{"compound": "BiCoF6", "space_group": "P-1", "method": "r²SCAN+U", "energy of formation [eV/atom]": -2.3}
{"compound": "BaCa2MgSi2O8", "space_group": "P-3", "method": "hybrid DFT (HSE06)", "energy of formation [eV/atom]": -3.1}
{"compound": "Zr2CoRu5B2", "space_group": "P4/mbm", "method": "DFT (r2SCAN)", "energy of formation [eV/atom]": -0.5}
{"compound": "NaCuFe2O4", "space_group": "P21", "method": "DFT (r2SCAN)", "energy of formation [eV/atom]": -1.4}
{"compound": "NaMn3O6", "space_group": "P1", "method": "DFT (r2SCAN)", "energy of formation [eV/atom]": -2.0}
{"compound": "cubic cesium lead tribromide", "space_group": "Pm-3m", "method": "DFT (PBE)", "energy of formation [eV/atom]": -1.3}
{"compound": "Bi2O2IBr", "space_group": "P4/nmm", "method": "HSE06+D3", "energy of formation [eV/atom]": -1.1}
{"compound": "SrPdO3", "space_group": "Cmcm", "method": "DFT (PBE)", "energy of formation [eV/atom]": -1.4}
{"compound": "Ti2AlB6", "space_group": "P6/mmm", "method": "DFT (PBE)", "energy of formation [eV/atom]": -0.7}
{"compound": "PrAlO3", "space_group": "Pm-3m", "system": "no spin", "method": "DFT (PBE)", "energy of formation [eV/atom]": -3.2}
{"compound": "LuSc3O6", "space_group": "C2/c", "method": "DFT (PBE)", "energy of formation [eV/atom]": -3.5}
{"compound": "Mn2Pt2SbTe", "space_group": "P-4m2", "method": "DFT (r2SCAN)", "energy of formation [eV/atom]": -0.5}
{"compound": "La4NiSb2As2", "space_group": "P63/mmc", "method": "DFT (r2SCAN)", "energy of formation [eV/atom]": -1.5}
{"compound": "Cs2PbF6", "space_group": "P-3m1", "method": "HSEsol", "energy of formation [eV/atom]": -2.5}
{"compound": "NiBO3", "space_group": "C2/c", "method": "r²SCAN+rVV10", "energy of formation [eV/atom]": -1.8}
{"compound": "KBa2FeO3", "space_group": "P4mm", "method": "DFT (r2SCAN)", "energy of formation [eV/atom]": -2.0}
{"compound": "RbLuS2", "space_group": "R-3m", "method": "r²SCAN+rVV10", "energy of formation [eV/atom]": -2.1}
{"compound": "BaSrP4N8", "space_group": "Imm2", "method": "DFT (r2SCAN)", "energy of formation [eV/atom]": -1.0}
{"compound": "U3B2N3", "space_group": "Cmmm", "method": "DFT (r2SCAN)", "energy of formation [eV/atom]": -1.3}
{"compound": "TiTeI", "space_group": "C2/m", "method": "r²SCAN+rVV10", "energy of formation [eV/atom]": -0.9}
{"compound": "Sr2PdO3", "space_group": "Immm", "method": "DFT (PBE)", "energy of formation [eV/atom]": -2.0}
{"compound": "LuAg2Zn", "space_group": "Fm-3m", "method": "DFT (r2SCAN)", "energy of formation [eV/atom]": -0.2}
{"compound": "Co4NiCu", "space_group": "P-6", "method": "DFT (r2SCAN)", "energy of formation [eV/atom]": 0.1}
{"compound": "ScRh2Zn5", "space_group": "R-3m", "method": "DFT (r2SCAN)", "energy of formation [eV/atom]": -0.4}